Calculated properties

With DFT-r2SCAN, we obtain for Au4HfY (space group P4/mmm) a mean Bader charge (Y) of 1.80 e, a mean Bader charge (Hf) of 1.90 e and a mean Bader charge (Au) of -0.92 e. With r²SCAN+rVV10, we obtain for BiSe2Sn4Te (space group P2/m) a states at the Fermi level per eV per atom of its element (Se 4p) of 0.40. With DFT-r2SCAN, we obtain for Ni2PtY2 (space group Immm) a colour CIELAB (L*) of 79, a colour CIELAB (a*) of 1, a colour CIELAB (b*) of -2 and a colour CIELAB (C*) of 2. With DFT-r2SCAN, we obtain for C2ReU (space group Pnma) a states at the Fermi level per eV per atom of its element (U 6d) of 0.11, a states at the Fermi level per eV per atom of its element (U 5f) of 1.27, a states at the Fermi level per eV per atom of its element (Re 5d) of 0.39 and a states at the Fermi level per eV per atom of its element (C 2p) of 0.066.